First-principles data

When in-plane migration of the substitutional Si plus Al-site vacancy pair along the Σ3 (111)[1-10] symmetric tilt boundary of RhAl with the CsCl structure is calculated with DFT-r2SCAN (remark: not checked against measurements), the migration energy barrier in the [1-10] direction is 2.08 eV, the migration energy barrier in the [11-2] direction is 2.08 eV, the minimum migration barrier over directions, relative to the bulk value is -0.28 eV and the migration barrier in the easiest direction minus the bulk's, plus the segregation energy is -1.48 eV. When diffusion of the Si vacancy along the coincidence interface of B20 CoSi(001) with O-terminated α-quartz SiO2(0001) (lattices matched 8:7 by surface cells, in-plane rotation 0°, SiO2 lattice strained to fit by 2.9% and 1.8%) is calculated with DFT-PBEsol (remark: the same calculation in r2SCAN missed its lab check; an idealized interface; the host has moments that may be an artifact; not relaxed in its magnetic state; the interface was relaxed in a higher electronic state), the migration energy barrier in the [100] direction is 1.65 eV, the migration energy barrier in the [010] direction is 2.17 eV, the minimum migration barrier over directions, relative to the bulk value is 0.62 eV and the migration barrier in the easiest direction minus the bulk's, plus the segregation energy is -0.87 eV. When diffusion of the pair of substitutional Ti and a vacancy on Si sites in bulk fluorite CoSi2 is calculated with RPBE (remark: not checked against measurements), the migration activation energy is 1.87 eV. When Ca diffusion by exchange with a vacancy in scandium trialuminide [Pm-3m, #221] (replacing aluminum, with an aluminum-site vacancy as its partner) is calculated with PBEsol on r²SCAN geometries (remark: not checked against measurements; activation energies built on it missed their lab check), the migration energy for three-dimensional diffusion is 1.39 eV and the E_saddle,max (solute hops) − E_min (solute–vacancy pair) is 1.39 eV. When interstitial Rh diffusion in niobium metal [Im-3m, #229] is calculated with optB86b-vdW on r²SCAN geometries (remark: not checked against measurements; activation energies built on it missed their lab check), the migration energy for three-dimensional diffusion is 0.11 eV. When interstitial Au diffusion in hafnium monocarbide [Fm-3m, #225] is calculated with optB86b-vdW on r²SCAN geometries (remark: not checked against measurements), the migration energy for three-dimensional diffusion is 3.20 eV, the highest saddle-point energy along the Au diffusion path relative to bulk Au is 11.02 eV, the relative energy of the true interstitial configuration, referenced to the most stable configuration with the atom on a host site is 2.49 eV and the interstitial migration energy Em along a path that never takes a substitutional site is 0.71 eV. We ran RPBE on r²SCAN geometries on interstitial W diffusion in rhodium silicide [Pnma, #62] (lattice parameters b < a < c) (remark: not checked against measurements) and found that its diffusion barrier along [010] is 0.93 eV, its migration barrier within the (100) plane is 1.26 eV, its migration energy for three-dimensional diffusion is 1.32 eV, its highest saddle-point energy along the W diffusion path relative to bulk W is 5.28 eV, its relative energy of the true interstitial configuration, referenced to the most stable configuration with the atom on a host site is 0.41 eV and its interstitial migration energy Em along a path that never takes a substitutional site is 0.52 eV. We ran RPBE on r²SCAN geometries on interstitial Ge diffusion in dimolybdenum carbide [Pbcn, #60] (axes a < c < b) (remark: not checked against measurements) and found that its diffusion barrier along [001] is 1.04 eV, its migration energy for three-dimensional diffusion is 2.05 eV and its highest saddle-point energy along the Ge diffusion path relative to bulk Ge is 5.92 eV.